Calculated properties

the Ti2Rh6B(111) surface in Fm-3m (9.0 Å film) was studied in BLYP (remark: doubtful: it includes the strain energy of another functional's geometry), where its surface energy equals 1.80 J/m².
the Au2Cu3(0001) surface in R-3m (7.1 Å film) was studied in EAM (force field), where its surface energy equals 1.34 J/m². Experimentally, Cu0.6Au0.4 (alloy) has a mean surface energy of 0.93 J/m² (1123 K).